First-principles data

When Mg6TiO8 [Fm-3m] is calculated with r2SCAN meta-GGA, the highest longitudinal-optic (LO) polar mode frequency is 736 1/cm.
We ran r2SCAN meta-GGA on SrBON [P2_1/c] and found that its highest longitudinal-optic (LO) polar mode frequency is 1345 1/cm.
When Sr4SbAsO [I4mm] is calculated with r2SCAN and r2SCAN+rVV10, the highest longitudinal-optic (LO) polar mode frequency is 369 1/cm.
We ran r2SCAN and r2SCAN+rVV10 on calcium hydride iodide [P4/nmm] and found that its highest longitudinal-optic (LO) polar mode frequency is 1062 1/cm.
We ran r2SCAN+rVV10 and HSE06 on La3AlVSe7 [P6_3] and found that its highest longitudinal-optic (LO) polar mode frequency is 396 1/cm.
When Li2Ca2Si5O13 [P-1] is calculated with r2SCAN meta-GGA, the highest longitudinal-optic (LO) polar mode frequency is 1234 1/cm.
When trirutile cobalt antimonate is calculated with r2SCAN+U and HSE06, the highest longitudinal-optic (LO) polar mode frequency is 789 1/cm.
When yttrium scandate [R-3] is calculated with r2SCAN meta-GGA, the highest longitudinal-optic (LO) polar mode frequency is 676 1/cm.
When KCeF4 [Pnma] is calculated with r2SCAN+U and HSE06, the highest longitudinal-optic (LO) polar mode frequency is 425 1/cm.
We ran r2SCAN+U and HSE06 on InWO4 [P2_1/c] and found that its highest longitudinal-optic (LO) polar mode frequency is 734 1/cm.
We ran PBEsol+U on EuAu3(CN)6·3H2O [P63/mcm] and found that its highest longitudinal-optic (LO) polar mode frequency is 3541 1/cm.
When neodymium phosphate [P2_1/c] is calculated with r2SCAN meta-GGA, the highest longitudinal-optic (LO) polar mode frequency is 1176 1/cm.
When Sr2ZnAsN [P2_1/m] is calculated with r2SCAN meta-GGA, the highest longitudinal-optic (LO) polar mode frequency is 644 1/cm.
We ran r2SCAN meta-GGA on skutterudite iridium triphosphide and found that its highest longitudinal-optic (LO) polar mode frequency is 496 1/cm.
We ran r2SCAN meta-GGA on LaScMoO6 [P312] and found that its highest longitudinal-optic (LO) polar mode frequency is 737 1/cm.
We ran r2SCAN+U and HSE06 on CrVO3 [R-3] and found that its highest longitudinal-optic (LO) polar mode frequency is 730 1/cm.
We ran r2SCAN+U and HSE06 on FeRhTeO6 [P4_2nm] and found that its highest longitudinal-optic (LO) polar mode frequency is 752 1/cm.
When Bi2SnTe4 [R-3m] is calculated with r2SCAN and r2SCAN+rVV10, the highest longitudinal-optic (LO) polar mode frequency is 142 1/cm.
When Ba2ScWO6 [R-3m] is calculated with r2SCAN+U and HSE06, the highest longitudinal-optic (LO) polar mode frequency is 666 1/cm.
We ran r2SCAN and r2SCAN+rVV10 on Mg4Se3S [Pmn21] and found that its highest longitudinal-optic (LO) polar mode frequency is 383 1/cm.
When BeCdSn2As4 [I-42m] is calculated with r2SCAN and r2SCAN+rVV10, the highest longitudinal-optic (LO) polar mode frequency is 498 1/cm.
We ran r2SCAN+U+rVV10 and HSE06 on Mn3VSe4 [P-43m] and found that its highest longitudinal-optic (LO) polar mode frequency is 285 1/cm.
When Ag2HfF6 [P-62m] is calculated with r2SCAN meta-GGA, the highest longitudinal-optic (LO) polar mode frequency is 475 1/cm.
We ran r2SCAN and r2SCAN+rVV10 on PdSiS3 [C2/m] and found that its highest longitudinal-optic (LO) polar mode frequency is 582 1/cm.